Computed values

formula; space group; theory; result
Ce1 Cs1 P2 S6; P21/c, #14; r2SCAN+rVV10; saturation magnetic polarisation Js 0.022 T
Ca1 F3 Na1; Pnma, #62; HSE; "computed smallest direct gap 8.75 eV; computed energy gap including spin-orbit interaction 8.75 eV"
In2 Sc5 Zr1; Pbam, #55; r²SCAN; "⟨V_Bader⟩(Sc) 15.8 Å^3; ⟨V_Bader⟩(Zr) 29.2 Å^3; ⟨V_Bader⟩(In) 38.0 Å^3"
Bi2 Na3 Np1 S6; C2/m, #12; r²SCAN; "minimum neptunium–sulfur bond distance d_min 2.83 Å; minimum bismuth–sulfur bond distance d_min 2.84 Å; minimum sodium–sulfur bond distance d_min 2.91 Å"
Ba2 O6 Pt1 Zn1; Fm-3m, #225; r²SCAN; "imaginary dielectric function ε2 (interband only) at 3 eV 0.88; imaginary dielectric function ε2 (interband only) at 5 eV 4.2"
Mg6GaSn; P4/mmm; r²SCAN; "Sn 5p electron count per atom (filled states) 4.2; centre of gravity of the occupied Sn 5p states with respect to the Fermi energy -2.71 eV"
La2 Mn1 S6 Sc1; P21/c, #14; r²SCAN; net spin moment 0.0 μ_B/atom
Br6 Gd1 In1; C2, #5; r2SCAN+rVV10; formation energy per atom -1.5 eV per atom
C6H8Cl2CuN2; C2/m; r2SCAN+rVV10 shifted to the HSE06 gap; "refractive index at 589 nm at 26° to the c axis 1.74; n(589 nm) at 42° from the a axis 1.90; refractive index nb at 589 nm 1.92"
Cu1 O6 Ru1 Sr1; C2, #5; r²SCAN; formation energy per atom -1.3 eV per atom
H3 Rb1 Sn1; Pnma, #62; HSE; "computed smallest direct gap 3.14 eV; computed energy gap including spin-orbit interaction 3.13 eV; computed SOC-corrected minimum direct gap 3.13 eV"
Au5In2Al; Cm; r²SCAN; "minimum gold–aluminum bond distance d_min 2.54 Å; minimum gold–indium bond distance d_min 2.83 Å"
Al5 Ca1 Ni2; Immm, #71; r²SCAN; N(EF) 0.33 per eV per atom
Pd1 S2 V1; P-6m2, #187; r²SCAN; "minimum palladium–sulfur bond distance d_min 2.29 Å; minimum vanadium–sulfur bond distance d_min 2.32 Å"
Ir1 Sb1 Se1; P21/c, #14; r²SCAN; "band gap pressure coefficient 15.7 meV/GPa; computed bandgap volume deformation potential αV -2.13 eV; computed derivative of the smallest direct gap with respect to ln V -2.78 eV; bulk modulus under hydrostatic loading 136 GPa"
Sn1 Te1 Y2; R-3m, #166; r2SCAN+rVV10; density of states at the Fermi level with spin-orbit coupling 0.16 per eV per atom
Fe1 Ni1 O3; R3, #146; r2SCAN+U; "⟨V_Bader⟩(Ni) 8.5 Å^3; ⟨V_Bader⟩(Fe) 7.0 Å^3; ⟨V_Bader⟩(O) 11.0 Å^3"
TaPdCu; P-6m2; r²SCAN; V/N 15 Å³ per atom
ScMgRh4; F-43m; r²SCAN; "C_abs/V of a small sphere in water (400–700 nm) 13 μm²/μm³; C_abs/V of a small sphere in water (700–1350 nm) 3.0 μm²/μm³"
Ba2La2MgTi3O12; P-3; r²SCAN; energy separation ΔE to the next valence band 0.00 eV
Cr1 Sb2 Y6; P-62m, #189; r2SCAN+rVV10; "absolute local spin moment on Cr including SOC 3.60 μ_B; total spin magnetic moment with spin-orbit coupling 0.77 μB per formula unit"
Ag1 Ca1 Mg1 Sr1; F-43m, #216; r²SCAN; "reflectance at a wavelength of 450 nm 54 %; reflectance at a wavelength of 550 nm 47 %; reflectance at a wavelength of 633 nm 49 %; reflectance at a wavelength of 650 nm 49 %"
Cr1 Mn2 Se6 Tl3; C2/m, #12; r²SCAN; "average Bader charge of Tl 0.54 e; average Bader charge of Mn 1.19 e; average Bader charge of Cr 1.26 e; average Bader charge of Se -0.88 e"
Ir3 Rh2 V3; Immm, #71; r²SCAN; "modulus of rigidity (G) 132 GPa; Young's modulus E 343 GPa; Poisson's coefficient ν 0.30; ρ 14.2 g/cm^3; bulk modulus under hydrostatic loading 282 GPa; A^U 0.87"